Simulation summary

Formula & Symmetry & System & experimental value & Theory & Remark & Result \\
\hline
orthorhombic B4 Nb3 & Immm & +2% (100) biaxial strain, out-of-plane dimension fixed & - & DFT (r2SCAN) & - & density of states within about 0.2 eV of the Fermi energy 0.298 states/eV per atom; E(ε) − E(0) 17.07 meV per atom; mean in-plane normal stress in the tension-positive convention 12.42 GPa \\
monoclinic Si1 Te2 & P2$_{1}$/c & - & - & rev-vdW-DF2 & - & theoretical VBM–CBM gap 0.40 eV \\
C6H17SbN2O5 & P-1 & - & - & MACE-MPA-0+D3(BJ) (machine-learned potential) & without LO-TO splitting & highest phonon wavenumber at q = 0 (without LO–TO splitting) 3249 cm^-1 \\
hexagonal Hf1 Pt1 Si1 & P$\bar{6}$2m & - & - & DFT (r2SCAN) & - & ρ$_{calc}$ 13.85 g cm⁻³; average nearest-neighbor distance ⟨d$_{NN}$⟩ 2.556 angstrom; unit-cell edge length a 6.545 angstrom; length of lattice vector c 3.894 angstrom; average Hf-site bond length (15 nearest neighbors) 3.033 angstrom \\
CsPbBr3 & Cmcm & - & - & DFT (LDA) & doubtful: it includes the strain energy of another functional's geometry & enthalpy of formation -1.52 eV atom⁻¹ \\
rhombohedral Ag1 Mg4 Pd2 Rh1 & R$\bar{3}$m & -1.5% isotropic strain within the (11$\bar{2}$0) plane & - & vdW-DF2 & - & density of states within about 0.2 eV of the Fermi energy 0.409 states/eV per atom \\
monoclinic As$_{2}$Te$_{3}$ & - & uniaxial strain ∥ [001]: +3% & unstrained As2Te3 (C2/m): band gap = 1.0 eV (298 K) & MVS & - & theoretical VBM–CBM gap 0.79 eV \\
triclinic C$_{18}$H$_{10}$Cl$_{2}$O$_{2}$S$_{2}$ & P$\bar{1}$ & - & - & LAK & doubtful & m$_{e}$* 5.26 m_0 \\